Within DFT-r2SCAN, ScZr2Ni2 [C2/m] is found to have a bulk elastic modulus of 110 GPa.
Within DFT-r2SCAN, a (211)-oriented ScHfRh2 surface [Fm-3m] is found to have a surface energy γ of 1.8 J/m2.
Within an optimally tuned hybrid with spin-orbit coupling, Cu2GaBS4 [I-4] is found to have a calculated bandgap of 3.3 eV.
Within r2SCAN+U, Ca8Mo15O32Se [P1] is found to have an atomic volume of 14 A^3/atom.